Simulation summary

According to r2SCAN, VMo5 [Cmmm] has a mean Bader basin volume (V) of 10.8 Å³ and a mean Bader basin volume (Mo) of 16.1 Å³. At the r2SCAN level, Mn3VS8 [P6_3mc] shows a mean Bader basin volume (Mn) of 9.1 Å³, a mean Bader basin volume (V) of 9.1 Å³ and a mean Bader basin volume (S) of 22.6 Å³. At the r2SCAN level, La2Cu2Ga [Cmmm] shows a mean Bader basin volume (La) of 23.3 Å³, a mean Bader basin volume (Cu) of 19.6 Å³ and a mean Bader basin volume (Ga) of 27.4 Å³. At the r2SCAN level, Lu2MgGe2 [P4/mbm] shows a mean Bader basin volume (Lu) of 16.9 Å³, a mean Bader basin volume (Mg) of 10.3 Å³ and a mean Bader basin volume (Ge) of 30.1 Å³. At the r2SCAN level, Pd3Cu3Au2 [Pmmm] shows a mean Bader basin volume (Pd) of 15.3 Å³, a mean Bader basin volume (Cu) of 11.2 Å³ and a mean Bader basin volume (Au) of 17.7 Å³. At the r2SCAN level, Ti3MoGa4 [Pmn2_1] shows a mean Bader basin volume (Ti) of 11.4 Å³, a mean Bader basin volume (Mo) of 18.7 Å³ and a mean Bader basin volume (Ga) of 17.5 Å³. At the r2SCAN+rVV10 level, Rb2RuBr4F2 [C2/m] shows a mean Bader basin volume (Rb) of 27.2 Å³, a mean Bader basin volume (Ru) of 12.8 Å³, a mean Bader basin volume (Br) of 36.2 Å³ and a mean Bader basin volume (F) of 17.4 Å³. At the r2SCAN level, sodium trisulfide (Na2S3) [C2/c] shows a mean Bader basin volume (Na) of 9.7 Å³ and a mean Bader basin volume (S) of 29.7 Å³.